Computed values

Formula; Space group; Functional; Result
YAgSnSe3; Cmcm; HSE06; "calculated smallest valence-to-conduction band separation at the same k-point 2.19 eV; calculated Eg (with SOC) 1.41 eV; calculated Eg^dir (with SOC) 2.10 eV"
Ba3NiRu2O9; P63/mmc; HSE06; calculated smallest valence-to-conduction band separation at the same k-point 2.62 eV
KNaWS4; P21/m, #11; HSE06; "calculated smallest valence-to-conduction band separation at the same k-point 2.60 eV; calculated Eg (with SOC) 2.56 eV; calculated Eg^dir (with SOC) 2.60 eV"
Li3CrNp2Se6; C2/m; r²SCAN; "calculated smallest valence-to-conduction band separation at the same k-point 0.35 eV; calculated Eg (with SOC) 0.00 eV"
CoMnCrO4; P4122, #91; HSE06; calculated smallest valence-to-conduction band separation at the same k-point 3.32 eV
RbPtO2; Cmcm, #63; r²SCAN; "calculated smallest valence-to-conduction band separation at the same k-point 0.62 eV; calculated Eg (with SOC) 0.55 eV"
NaCa2ReO6; P21/c, #14; r²SCAN; "calculated smallest valence-to-conduction band separation at the same k-point 2.75 eV; calculated Eg (with SOC) 2.55 eV"
AuSbF6; P-1, #2; HSE06; "calculated smallest valence-to-conduction band separation at the same k-point 3.11 eV; calculated Eg (with SOC) 2.72 eV; calculated Eg^dir (with SOC) 2.87 eV"
C28H18Cl6; P-1; HSE06; "calculated smallest valence-to-conduction band separation at the same k-point 4.57 eV; calculated Eg (with SOC) 4.55 eV"
LaPuH2I4; P-6m2, #187; HSE06; calculated smallest valence-to-conduction band separation at the same k-point 2.88 eV
Ga4Cr2O9; P-3c1, #165; r2SCAN+U; calculated smallest valence-to-conduction band separation at the same k-point 3.62 eV
RbAsSe2; C2/c, #15; HSE06; "calculated smallest valence-to-conduction band separation at the same k-point 2.43 eV; calculated Eg (with SOC) 2.37 eV"